Q: What does ωB97M-V//ωB97X-D3(BJ) give for bond cleavage in isolated Sb(CF3)3⁻ giving Sb(CF3)2⁻ + CF3 (remark: not checked against measurements)?
A: The dissociation energy at 0 K is 1.27 eV.

Task: estimate the ωB97M-V//ωB97X-D3(BJ) result for the breakup of the free negative ion Ir(O)H2⁻ into Ir(O)H and H⁻ fragments (remark: not checked against measurements).
Answer: dissociation energy at 0 K 4.35 eV

Q: What does ωB97M-V//ωB97X-D3(BJ) give for the gas-phase dissociation NiPr2⁻ → NiPr⁻ + iPr (parent molecule: diisopropylaminyl radical) (remark: not checked against measurements)?
A: The dissociation energy at 0 K is 3.55 eV.

Q: What does ωB97M-V//ωB97X-D3(BJ) give for the gas-phase dissociation SiMe3(SMe)⁺ → SiMe2(SMe) + CH3⁺ (remark: not checked against measurements)?
A: The dissociation energy at 0 K is 5.34 eV.

Q: What does ωB97M-V//ωB97X-D3(BJ) give for AsFCl⁺ formation from gaseous AsF2Cl⁺ by neutral loss of F (remark: not checked against measurements)?
A: The dissociation energy at 0 K is 2.05 eV.

Q: What does ωB97M-V//ωB97X-D3(BJ) give for the gas-phase dissociation HfCl4(py)⁺ → HfCl4⁺ + pyridine (py: pyridine) (remark: not checked against measurements)?
A: The dissociation energy at 0 K is 2.90 eV.

Task: estimate the ωB97M-V//ωB97X-D3(BJ) result for the gas-phase dissociation Ta(OH)2⁺ → Ta(OH)⁺ + OH (remark: not checked against measurements; a ground state's spin is unsure).
Answer: dissociation energy at 0 K 5.72 eV

Task: estimate the ωB97M-V//ωB97X-D3(BJ) result for anion dissociation (W(O)H⁻ → WH⁻ + O, gas phase) (remark: not checked against measurements).
Answer: dissociation energy at 0 K 7.60 eV

Q: What does ωB97M-V//ωB97X-D3(BJ) give for the gas-phase dissociation Ge(iPr)Cl3⁺ → Ge(iPr)Cl2⁺ + Cl (remark: not checked against measurements)?
A: The dissociation energy at 0 K is 1.72 eV.

Task: estimate the ωB97M-V//ωB97X-D3(BJ) result for BO⁺ formation from gaseous BOF⁺ by neutral loss of F (remark: not checked against measurements).
Answer: dissociation energy at 0 K 7.04 eV

Task: estimate the ωB97M-V//ωB97X-D3(BJ) result for the gas-phase dissociation GaMe(NCO)⁻ → Ga(NCO) + CH3⁻ (remark: not checked against measurements).
Answer: dissociation energy at 0 K 2.80 eV

Task: estimate the ωB97M-V//ωB97X-D3(BJ) result for SiCl3⁺ formation from gaseous SiHCl3⁺ by neutral loss of H (remark: not checked against measurements).
Answer: dissociation energy at 0 K 0.37 eV

Task: estimate the ωB97M-V//ωB97X-D3(BJ) result for the gas-phase dissociation TaCl3(NMe2)⁺ → TaCl3⁺ + NMe2 (remark: not checked against measurements).
Answer: dissociation energy at 0 K 4.89 eV

Q: What does ωB97M-V//ωB97X-D3(BJ) give for the gas-phase dissociation TiCp(OMe)3⁺ → Ti(OMe)3⁺ + Cp (remark: not checked against measurements)?
A: The dissociation energy at 0 K is 1.65 eV.

Task: estimate the ωB97M-V//ωB97X-D3(BJ) result for the gas-phase dissociation Mo(MeCp)(CO)2(NO)⁻ → Mo(MeCp)(CO)2 + NO⁻ (remark: not checked against measurements).
Answer: dissociation energy at 0 K 3.79 eV

Task: estimate the ωB97M-V//ωB97X-D3(BJ) result for the breakup of the free negative ion ReS3⁻ into ReS2 and S⁻ fragments (remark: not checked against measurements).
Answer: dissociation energy at 0 K 6.14 eV

Task: estimate the ωB97M-V//ωB97X-D3(BJ) result for the gas-phase dissociation AlH(NEt2)⁻ → AlH⁻ + NEt2 (remark: not checked against measurements).
Answer: dissociation energy at 0 K 3.36 eV

Task: estimate the ωB97M-V//ωB97X-D3(BJ) result for the gas-phase dissociation GaCl3(SMe2)⁺ (in loosely held pieces) → GaCl2(SMe2) + Cl⁺ (remark: not checked against measurements).
Answer: dissociation energy at 0 K 8.06 eV

Q: What does ωB97M-V//ωB97X-D3(BJ) give for the gas-phase dissociation WF5(NEt2)⁻ → WF4(NEt2)⁻ + F (remark: not checked against measurements)?
A: The dissociation energy at 0 K is 5.53 eV.

Q: What does ωB97M-V//ωB97X-D3(BJ) give for the gas-phase dissociation SnMe2(NMe2)⁻ → SnMe(NMe2) + CH3⁻ (remark: not checked against measurements)?
A: The dissociation energy at 0 K is 2.89 eV.

Task: estimate the ωB97M-V//ωB97X-D3(BJ) result for the gas-phase dissociation InCl3(NHMe2)⁻ → InCl3⁻ + HNMe2 (remark: not checked against measurements).
Answer: dissociation energy at 0 K 0.47 eV

Q: What does ωB97M-V//ωB97X-D3(BJ) give for the gas-phase dissociation TiMeF2⁻ → TiMeF⁻ + F (remark: not checked against measurements; a ground state's spin is unsure)?
A: The dissociation energy at 0 K is 6.53 eV.

Task: estimate the ωB97M-V//ωB97X-D3(BJ) result for GeI2⁺ formation from gaseous GeI3⁺ by neutral loss of I (remark: not checked against measurements).
Answer: dissociation energy at 0 K 2.28 eV

Task: estimate the ωB97M-V//ωB97X-D3(BJ) result for the SiO + F⁺ dissociation channel of isolated SiOF⁺ (remark: not checked against measurements).
Answer: dissociation energy at 0 K 10.84 eV

Task: estimate the ωB97M-V//ωB97X-D3(BJ) result for the gas-phase dissociation SiMe(OMe)2⁺ → SiMe(OMe)⁺ + OCH3 (remark: not checked against measurements).
Answer: dissociation energy at 0 K 5.26 eV

Task: estimate the ωB97M-V//ωB97X-D3(BJ) result for the WO + Cl⁺ dissociation channel of isolated WOCl⁺ (remark: not checked against measurements; a ground state's spin is unsure).
Answer: dissociation energy at 0 K 8.88 eV

Q: What does ωB97M-V//ωB97X-D3(BJ) give for SnF⁺ formation from gaseous SnF2⁺ by neutral loss of F (remark: not checked against measurements)?
A: The dissociation energy at 0 K is 1.39 eV.

Q: What does ωB97M-V//ωB97X-D3(BJ) give for the gas-phase dissociation GeMe3(OCH2CF3)⁻ → GeMe3 + OCH2CF3⁻ (remark: not checked against measurements; the ion is at best metastable; a dipole-bound anion wouldn't show in this basis)?
A: The dissociation energy at 0 K is 0.98 eV.

Q: What does ωB97M-V//ωB97X-D3(BJ) give for the gas-phase dissociation AlF⁺ → Al + F⁺ (remark: not checked against measurements)?
A: The dissociation energy at 0 K is 14.69 eV.

Task: estimate the ωB97M-V//ωB97X-D3(BJ) result for the gas-phase dissociation ScH2(NH2)⁺ (rearranged) → ScH2 + NH2⁺ (remark: not checked against measurements).
Answer: dissociation energy at 0 K 8.59 eV

Q: What does ωB97M-V//ωB97X-D3(BJ) give for the gas-phase dissociation Ru(NH3)⁻ (in loosely held pieces) → Ru⁻ + NH3 (remark: not checked against measurements; an atom's spin-orbit lowering may be too small)?
A: The dissociation energy at 0 K is 0.22 eV.

Task: estimate the ωB97M-V//ωB97X-D3(BJ) result for the gas-phase reaction FSO3H⁻ (weakly bound complex) → SO2F⁻ + OH (parent molecule: fluorosulfonic acid) (remark: not checked against measurements).
Answer: dissociation energy at 0 K 2.11 eV